* cubic Y2O3 [Ia-3], silicon on the yttrium site, charge -1, on the Y site with 6 O at 2.25 to 2.33 Å, atom: Y with 6 O at 2.25 to 2.47 Å and 1 Si at 2.90 Å, 2.9 Å from the defect: r2SCAN ΔSCF (remark: such values missed their lab check, which had only other elements) Y 3d core-level shift relative to the same site in the perfect crystal -0.54 eV, Y 3d binding energy minus its site-averaged value in the defect-free lattice -0.46 eV, Y 3d BE shift due to initial-state effects, relative to the same lattice site in the pristine bulk -0.20 eV, screening contribution to the Y 3d binding-energy shift with respect to the corresponding site in the pristine crystal -0.34 eV